Computed values

## low-density a-InGaZnO4 (ρ = 5.24 g/cm³), H atom (neighbours Ga at 1.64 Å (which has 3 O), Ga at 1.85 Å (3 O); nearest O at 2.71 and 2.76 Å) at an O vacancy holding two H (charge 0; as two H on metals; the missing O was bonded to 2 Ga and 1 Zn; nearest metals Ga at 1.7 Å, Ga at 1.9 Å, Zn at 3.4 Å, In at 3.9 Å and Ga at 4.1 Å)
r²SCAN results
remark: such values missed their lab check, which had only other elements; a learned potential made the glass
quadrupole coupling C_Q of ²H: 0.084 MHz
field-gradient asymmetry η: 0.10